DFT results

Zr-substituted wurtzite AlN (cation-site fraction 6.25%) with compensating cation vacancies (cation-site fraction 2.08%), (0001) film, 0% biaxial strain, one Al44Zr3N48 SQS, single-domain
functional: r2SCAN
remark: not checked against measurements
piezoelectric constant e33: 2.06 C/m²
piezoelectric constant e31: -0.60 C/m²
piezoelectric constant e15: -0.27 C/m²
e31,f: -1.30 C/m²